Simulation summary

Hf2Pd3Pt3 in Pmmm by DFT-r2SCAN => product of resistivity and electron mean free path along the least favourable axis 64.1 ×10⁻¹⁶ Ω m²
FeCo5 in P-1 by DFT-r2SCAN => product of resistivity and electron mean free path along the least favourable axis 7.97 ×10⁻¹⁶ Ω m², transport spin polarisation 52 %